{"compound": "α-cristobalite SiO2(101) with 4.9 Q3 silanols (single Si-OH) per nm²", "system": "reaction O-H* + GaEt3 → O-GaEt2* + C2H6 (first ligand exchange), 1.63 nm² surface cell", "method": "transition-state theory on r2SCAN+rVV10", "remark": "this method missed its lab check on barriers", "log10 of the rate constant of crossing the barrier in s⁻¹ (from the adsorbed state, 100 °C)": 4.4, "log10 of the rate constant of crossing the barrier in s⁻¹ (from the adsorbed state, 200 °C)": 6.2, "log10 of the rate constant of crossing the barrier in s⁻¹ (from the adsorbed state, 300 °C)": 7.4, "log10 of the rate constant of crossing the barrier in s⁻¹ (from the adsorbed state, 400 °C)": 8.2}